Calculations on gaseous InMe(NH2) (name: amido(methyl)indium) with ωB97X-D3(BJ) yield a In-C distance of 2.184 Å, a In-N distance of 2.035 Å and a C-In-N angle of 115 degrees.

Calculations on gaseous InMe(NH2)⁻ (singlet, anion of: amido(methyl)indium) with ωB97X-D3(BJ) (remark: a structure keeps a stray imaginary mode) yield a In-C distance of 2.286 Å, a In-N distance of 2.137 Å and a C-In-N angle of 92 degrees.

With ωB97X-D3(BJ), we obtain for gaseous InMeI2⁺ (doublet, cation of: diiodo(methyl)indium) a In-C distance of 2.099 Å, a In-I distance (center to ligand) of 2.665 Å, a smallest C-In-I angle of 142 degrees, a largest C-In-I angle of 143 degrees and a I-In-I angle of 75 degrees.

With ωB97X-D3(BJ), we obtain for the gas-phase reaction between In(CH₃)₃ and SiF₂ yielding the insertion product In(SiF₂CH₃)(CH₃)₂ a In-C distance (reacting bond in the first reactant) of 2.15 Å, a In-C Mayer bond order (reacting bond in the first reactant) of 1.03 and a Hirshfeld charge on the In in the first reactant of 0.60 e.

With ωB97X-D3(BJ), we obtain for the product complex of the gas-phase ligand exchange In(CH3)3 + SiCl4 → In(CH3)2Cl + SiCl3CH3 (singlet) a In-C distance (bond that the reaction breaks) of 3.99 Å, a In-C Mayer bond order (bond that the reaction breaks) of 0.00, a Si-Cl distance (bond that the reaction breaks) of 3.88 Å, a Si-Cl Mayer bond order (bond that the reaction breaks) of 0.00, a In-Cl distance (bond that the reaction forms) of 2.38 Å and a In-Cl Mayer bond order (bond that the reaction forms) of 0.85.

Calculations on gaseous InMe2(NMe2)⁻ (doublet, anion of: (dimethylamido)dimethylindium) with ωB97X-D3(BJ) yield a In-C distance (center to ligand) of 2.219 Å, a In-N distance of 2.142 Å, a C-In-C angle of 113 degrees and a C-In-N angle of 104 degrees.

With ωB97X-D3(BJ), we obtain for gaseous InMe2 (name: dimethylindium) a In-C distance (center to ligand) of 2.184 Å and a C-In-C angle of 118 degrees.

Calculations on gaseous InEt (name: ethylindium) with ωB97X-D3(BJ) yield a In-C distance (center to ligand) of 2.227 Å.

With ωB97X-D3(BJ), we obtain for gaseous In(vinyl)⁺ (doublet, cation of: vinylindium) a In-C distance (center to ligand) of 2.281 Å.

With ωB97X-D3(BJ), we obtain for gaseous InMeI (name: iodo(methyl)indium) a In-C distance of 2.189 Å, a In-I distance of 2.667 Å and a C-In-I angle of 115 degrees.

Calculations on gaseous [InMe2Cl]2 with PBE0-D3(BJ) yield a In-C distance (centre to ligand) of 2.133 Å, a In-Cl distance (centre to ligand) of 2.585 Å, an intrinsic atomic orbital charge on the central In of 0.94 e, a Bader charge on the central In of 1.35 e and a distance between the two central atoms of 3.734 Å.

With ωB97X-D3(BJ), we obtain for the gas-phase formation of InH(CH₃)₂ and BH₂CH₃ from In(CH₃)₃ and BH₃ via ligand exchange a In-C distance (reacting bond in the first reactant) of 2.15 Å, a In-C Mayer bond order (reacting bond in the first reactant) of 1.03, a Hirshfeld charge on the In in the first reactant of 0.60 e, a B-H distance (reacting bond in the second reactant) of 1.20 Å, a B-H Mayer bond order (reacting bond in the second reactant) of 0.98 and a Hirshfeld charge on the B in the second reactant of 0.18 e.